Computed values

With DFT-r2SCAN, we obtain for orthorhombic Y<sub>3</sub>RhO<sub>7</sub> [C222<sub>1</sub>, no. 20] (remark: doubtful: it includes the strain energy of another functional's geometry) a ΔH<sub>f</sub> of -2.95 eV per atom. Calculations on the (010) surface of Au7Ag5 [C2/m] (13.0 Å film) with BEEF-vdW yield a work function of 4.89 eV. Calculations on a neutral vacancy on the Al sublattice (V<sub>Al</sub>) (next to 2 N) in monoclinic Ga<sub>3</sub>Al<sub>3</sub>NAs<sub>5</sub> [Pm, no. 6] (24-atom cell, from the pure elements) with DFT-r2SCAN yield a formation enthalpy of 3.25 eV. With SevenNet-l3i5 (machine-learned potential), we obtain for MoAl4 [Cm] an atomic volume of 16.2 Å^3/atom. Calculations on the (100) surface of LiSrBi [Pnma] (16.2 Å film) with WC yield an electron affinity (EA) of 3.10 eV. Calculations on super-Cmcm indium antimonide with OFR2 yield a N(E) within ~0.4 eV of E<sub>F</sub> of 0.341 states/eV per atom. With DFT-PBEsol, we obtain for the (110) surface of tetragonal Ti<sub>3</sub>WRu<sub>2</sub> [P4/mmm, no. 123] (4.3 Å film) a work function of 4.20 eV. Calculations on Cl-site Br (Br<sub>Cl</sub>) (next to 5 Ag and 1 Na) in tetragonal NaAg<sub>2</sub>Cl<sub>3</sub> [I4/mmm, no. 139] (1 in 15) with DD-RSH-CAM yield a theoretical largest gap near E<sub>F</sub> of 4.309 eV and a theoretical HOMO-LUMO gap of 4.309 eV. Calculations on the (001) surface of tetragonal potassium borohydride [P4<sub>2</sub>/nmc, no. 137] (6.5 Å film) with DFT-PBEsol yield an E<sub>surf</sub> of 0.12 J/m2. With DFT (LDA), we obtain for a neutral Cd interstitial in K2CdSn [Cmcm] (32-atom cell, from the pure elements) (remark: doubtful: it includes the strain energy of another functional's geometry) a formation enthalpy of 0.74 eV. With N12, we obtain for Cd substituting for Ti in D019 Ti3In [P63/mmc] (1 in 18) a N(E) within ~0.4 eV of E<sub>F</sub> of 1.332 states/eV per atom. Calculations on Sn-site In (In<sub>Sn</sub>) in orthorhombic MgSnPAs [I2<sub>1</sub>2<sub>1</sub>2<sub>1</sub>, no. 24] (1 in 8) with DFT-HSE06 yield a theoretical largest gap near E<sub>F</sub> of 1.548 eV and a theoretical HOMO-LUMO gap of 0.000 eV. Calculations on the (110) surface of orthorhombic Ni<sub>3</sub>Sn<sub>2</sub>Sb [Cmcm, no. 63] (5.9 Å film) with DFT-r2SCAN yield a work function of 4.48 eV. Calculations on tetragonal Ta<sub>4</sub>NiPt [I422, no. 97] with PET-OMat-S (machine-learned potential) yield a bulk modulus K of 221 GPa. Calculations on the (10-10) surface of YAu4Zn3 [R-3m] (5.1 Å film) with DFT-r2SCAN yield a work function of 4.13 eV. With PET-OMAD-S (machine-learned potential), we obtain for trigonal AuInSb [P3m1, no. 156] an elastic tensor component C<sub>44</sub> of 25.31 GPa, a ν (Hill average) of 0.436, a v<sub>L</sub> (polycrystal) of 2.644 km s⁻¹, a polycrystalline shear wave velocity of 0.892 km s⁻¹ and a θ<sub>D</sub> from the mean sound velocity of 104.5 K. Calculations on cubic CrCu<sub>3</sub>Se<sub>4</sub> [P-43m, no. 215] with DFT (LDA) yield a N(E) within ~0.4 eV of E<sub>F</sub> of 0.344 states/eV per atom, a spin polarization P close to the Fermi level of 87.39 % and a maximum spin magnetic moment on a single atom of 1.547 Bohr magnetons. With r²SCAN+rVV10, we obtain for hexagonal CoGa<sub>2</sub>Al<sub>6</sub> [P-62m, no. 189] a N(E) within ~0.2 eV of E<sub>F</sub> of 0.243 states/eV per atom. Calculations on monoclinic W<sub>2</sub>Pt<sub>4</sub>Ni<sub>3</sub> [C2/m, no. 12] with HISS+SOC yield a N(E) within ~0.4 eV of E<sub>F</sub> of 0.323 states/eV per atom. With DFT-r2SCAN, we obtain for the (100) surface of GdMn2Si2 [I4/mmm] (5.8 Å film) a net magnetic moment μ of 2.97 Bohr magnetons per atom. With PBEsol+SOC, we obtain for PdNiCu2 [R-3m] a N(E) within ~0.2 eV of E<sub>F</sub> of 0.726 states/eV per atom, a maximum spin magnetic moment on a single atom of 0.053 Bohr magnetons and a maximum absolute local orbital moment of 0.006 Bohr magnetons. With DFT-HSE06, we obtain for the (101) surface of Rh3Si [I4/mcm] (8.6 Å film) a work function of 4.86 eV. Calculations on the (100) surface of monoclinic Zr<sub>2</sub>PdSe<sub>6</sub> [C2/m, no. 12] (9.9 Å film) with PET-OMAD-S (machine-learned potential) yield an E<sub>surf</sub> of 0.64 J/m2. With DFT-HSE06, we obtain for the (10-10) surface of trigonal V<sub>2</sub>Mo<sub>3</sub>Cr<sub>4</sub> [P-3m1, no. 164] (10.9 Å film) a theoretical bandgap energy of 0.00 eV. Calculations on Co-site Au (Au<sub>Co</sub>) in tetragonal cobalt distannide [I4/mcm, no. 140] (1 in 8) with r²SCAN+rVV10 yield a N(E) within ~0.4 eV of E<sub>F</sub> of 0.462 states/eV per atom. Calculations on a two-dimensional (2D) nanosheet of monoclinic ZrVSnSe<sub>6</sub> [Cm, no. 8] (1 layer) with DFT (LDA) yield a theoretical bandgap energy of 0.00 eV. Calculations on tetragonal LaZrPd<sub>2</sub> [P4/mmm, no. 123] with TM yield a theoretical bandgap energy of 0.00 eV. Calculations on cubic Mn<sub>3</sub>Cr<sub>8</sub>Si<sub>5</sub> [Pm-3m, no. 221] with DFT (LDA) (remark: doubtful) yield a theoretical bandgap energy of 0.00 eV. With rMS-RPBEl, we obtain for the (010) surface of orthorhombic NbW [Cmmm, no. 65] (4.5 Å film) an E<sub>surf</sub> of 2.78 J/m2. With DFT-PBEsol, we obtain for Ga₂SeSTe [Cc, no. 9] a Voigt–Reuss–Hill shear modulus of 18.15 GPa, a VRH Young's modulus of 44.11 GPa, a maximum zone-centre phonon frequency ω<sub>max</sub> of the modelled cell of 351.2 cm-1, a mixing enthalpy with respect to I41md Ga<sub>2</sub>Se<sub>2</sub>Te and I41md Ga<sub>2</sub>S<sub>2</sub>Te of -0.099 meV per atom, a ν (Hill average) of 0.215 and a v<sub>L</sub> (polycrystal) of 3.254 km s⁻¹. With PET-MAD-S 1.6 (machine-learned potential), we obtain for the (100) surface of Sc2Zn2Sn [P4/mbm] (10.2 Å film) an E<sub>surf</sub> of 1.33 J/m2. Calculations on tetragonal Sr<sub>2</sub>Ir<sub>2</sub>GaSi [P4mm, no. 99] with AM05 yield a N(E) within ~0.4 eV of E<sub>F</sub> of 0.482 states/eV per atom.